gaseous GaCl3(OMe2), name: trichloro(dimethyl ether)gallium by ωB97M-V without VV10//ωB97X-D3(BJ) -> total dipole moment 5.71 D